Simulation summary

Task: estimate the DFT-HSE06 result for brownmillerite Sr2In2O5 (Ima2) (+1.6% biaxial strain in the (100) plane).
Answer: computed band gap 2.32 eV

Task: estimate the evGW0@r²SCAN result for Ba3P2O2S6 (P-3m1).
Answer: computed band gap 4.08 eV

Q: What does HSEsol give for NbTe4 (P4/mcc)?
A: The computed band gap is 0.00 eV.
Experimentally, NbTe4 (P4/mcc) has a band gap of 0 eV (metallic, no gap).

Q: What does revTPSS give for Y2C electride (R-3m) (strained +3.6% in shear between [0001] and [11-20])?
A: The computed band gap is 0.00 eV.
Experimentally, unstrained Y2C (R-3m) has a band gap of 0 eV (metallic, no gap).

Q: What does vdW-DF-C09 give for CoSrNaH6 (F-43m)?
A: The computed band gap is 1.81 eV.

Task: estimate the DFT-HSE06 result for CuSbF6 (R-3).
Answer: computed band gap 0.00 eV

Task: estimate the DD-RSH-CAM result for 6H-SiC.
Answer: computed band gap 3.15 eV
Experimentally, it has a band gap of 2.86 eV (6H, 298 K, indirect).

Task: estimate the DFT (LDA) result for GaSCl (Amm2) (-0.75% biaxial strain in the (001) plane) (remark: doubtful: it relaxed to a cell whose proportions differ from the given one's by over 8%).
Answer: computed band gap 1.90 eV

Q: What does PBEsol+DMFT give for Ni3Fe (P4/mmm) (at the lattice parameters of FePt3)?
A: The computed band gap is 0.00 eV.

Q: What does rev-vdW-DF2 give for RuK2O2F4 (C2/m)?
A: The computed band gap is 1.20 eV.

Q: What does PBEsol+DMFT give for Mn5CrTi6 (Cmmm)?
A: The computed band gap is 0.00 eV.

Task: estimate the B3LYP result for HgCdSSe (Ima2) (biaxially strained by +2% in the (001) plane).
Answer: computed band gap 1.06 eV

Q: What does PBEsol0 give for S (C2/c) (at 4 gigapascals)?
A: The computed band gap is 3.57 eV.
In the lab, S (orthorhombic, Fddd) at ambient pressure shows a band gap of 2.6 eV.

Task: estimate the DFT-HSE06 result for CS2 (P42/mnm) (at 2 gigapascals).
Answer: computed band gap 3.08 eV

Task: estimate the BLYP result for ZnHgSSe (Cm) (remark: doubtful: the gap is so narrow that the bands may be crossed or inverted).
Answer: computed band gap 0.04 eV

Q: What does DFT-HSE06 give for CuAg2S2 (P21/c) (at 16 gigapascals)?
A: The computed band gap is 0.00 eV.

Task: estimate the DFT-HSE06 result for Mo4SeTe7 (P3m1).
Answer: computed band gap 0.78 eV

Task: estimate the DFT (LDA) result for fcc Ar (Fm-3m).
Answer: computed band gap 8.16 eV
In experiments on it, the band gap is 14.2 eV (fcc).

Task: estimate the MS2 result for HgRb4P2 (R-3m) (at the lattice parameters of K4HgP2).
Answer: computed band gap 1.34 eV

Task: estimate the DFT-HSE06 result for HgCd2SeTe2 (Imm2) (at the lattice parameters of Pb2HgSeTe2).
Answer: computed band gap 0.00 eV

Q: What does r²SCANh give for CsRbNa2Cd2O4 (C2) (+2.4% biaxial strain in the (001) plane)?
A: The computed band gap is 2.46 eV.

Task: estimate the SCAN result for Al5Rh4Ti (P4/mmm) (biaxially strained by -0.75% in the (001) plane).
Answer: computed band gap 0.00 eV

Task: estimate the BLYP result for Sn2NiCuAg4 (Pm) (under uniaxial strain of -1% in the [100] direction) (remark: doubtful: it relaxed to a cell whose proportions differ from the given one's by over 8%).
Answer: computed band gap 0.00 eV

Task: estimate the GW (G₀W₀@r²SCAN) result for Na6Si2O7 (P2/c) (biaxially strained by +1% in the (001) plane).
Answer: computed band gap 6.11 eV